## Al3P2As (space group P-4m2), neutral Al vacancy (site 1 of 4), 48-atom cell, from the pure elements
r²SCAN results
formation enthalpy: 5.4 eV

## Ge4SnSiN8 (space group R3m)
DFT-LDA results
remark: doubtful: it includes the strain energy of another functional's geometry
enthalpy of formation: -0.4 eV per atom